Calculated properties

Within transition-state theory on optB88-vdW//r2SCAN+rVV10, the reaction N-H* + RuO4 → N-RuO3(OH)* on (101) surface of α-cristobalite SiO2 at a coverage of 4.9 NH2 nm⁻² (1.63 nm² periodic slab, gas held at 10 Pa) (remark: r2SCAN+rVV10 missed its lab check on sticking probabilities; the slab has a lower form; the surface is metastable, as it has a lower form) is found to have an Arrhenius parameter E_a for the rate constant from the adsorbed state at 250 °C of 1.27 eV, a log10 of the forward rate constant from the adsorbed state (s⁻¹) at 250 °C of 0.1, a common logarithm of the rate coefficient for the reverse process (per second) at 250 °C of 9.1 and a log10 of the forward turnover frequency in s⁻¹ at 250 °C, neglecting the reverse reaction of -7.6.
The reaction N-H* + SiMe2(NMe2)2 → N-SiMe2(NMe2)* + HNMe2 (SiMe2(NMe2)2 = bis(dimethylamino)dimethylsilane) on NH2/NH-terminated amorphous Si3N4 (4.3 NH2/nm², 4.3 NH/nm²) (1.16 nm² periodic slab, gas held at 10 Pa) was studied in transition-state theory on HSE06-D3(BJ)//r2SCAN+rVV10 (remark: r2SCAN+rVV10 missed its lab check on sticking probabilities; its edge-sharing tetrahedra may be unusually reactive; one patch of a glass that a learned potential made; the slab has a lower form), where its Arrhenius parameter E_a for the rate constant from the adsorbed state at 250 °C equals 1.42 eV, its log10 of the forward rate constant from the adsorbed state (s⁻¹) at 250 °C equals -2.4, its common logarithm of the rate coefficient for the reverse process (per second) at 250 °C equals -5.4 and its base-10 logarithm of the reactive sticking coefficient, 250 °C equals -13.8.